| Crystal | Space group | Case | Method | Remark | Formation energy per atom [eV atom⁻¹] | measured |
|---|---|---|---|---|---|---|
| Fe₂CoPt | Cmcm | - | DFT (PBEsol) | - | -0.04 | - |
| Lu₃CuS₃Te₂ | P-62m | - | PET-OMAD-S (machine-learned potential) | - | -0.94 | - |
| Ba2CaSn3O9 | Amm2 | - | LAK | doubtful: it includes the strain energy of another functional's geometry | -2.49 | - |
| Na₂BaSnO₄ | P-6m2 | - | PBE+D3(BJ) | doubtful: it includes the strain energy of another functional's geometry | -1.78 | - |
| Mg₂Cd₂CaZnSe₆ | Cm | - | MACE-MPA-0+D3(BJ) (machine-learned potential) | - | -1.00 | - |
| CuNiMn₄O₈ | F-43m | - | DFT (PBEsol) | - | -1.49 | - |
| NaBiTi₂O₆ | P4/mmm | - | rSCAN | doubtful: it includes the strain energy of another functional's geometry | -2.58 | - |
| VNbC₂ | P-6m2 | - | MACE-MPA-0 (machine-learned potential) | doubtful: it relaxed to a cell whose proportions differ from the given one's by over 8% | -0.42 | - |
| chalcopyrite CuInSe2 | I-42d | - | PET-OMAD-S (machine-learned potential) | - | -0.40 | formation enthalpy -200 kJ/mol |
| YScO₃ | R-3c | - | DFT-LDA | - | -3.86 | - |
| CaZnBiF | P4/nmm | - | DFT (PBEsol) | - | -1.61 | - |
| GaAl₆P₇ | Cm | - | DFT-LDA | doubtful: it includes the strain energy of another functional's geometry | -0.60 | - |
| ordered In₀.₅Ga₀.₅P | Cm | - | DFT-LDA | - | -0.29 | - |
| TiW3Al2C2 | P-3m1 | P-3m1 order with 0% unlike pairs | DFT (PBEsol) | - | -0.23 | - |
| BaVSe3 | P63/mmc | spins ferromagnetic | DFT (PBEsol) | - | -1.23 | - |
| ordered RuGe₀.₇₅Sn₀.₂₅ | R3 | - | DFT (PBE) | - | -0.18 | - |